Computed values

* Ag3Sn, (100) film, about 9 Å thick ({11-20} on the underlying hexagonal axes): DFT-HSE06 calculated bandgap energy 0.00 eV